Crystal  Case  Functional  Remark  Energy of the initial state relative to the neutral site alone and NH3 in the gas [eV]  Energy of the final state relative to the neutral site alone and NH3 in the gas [eV]
an O vacancy near the interface of SiO2 on Si(001)  0.0 Å into the Si from interface 1, total charge 0, reaction: Si-Si + NH3 → Si-NH2 + H-Si  HISS  one path at one site in one model; the bonds that change differ from those named; may include a change elsewhere in the stack; not checked against measurements  -0.11  0.40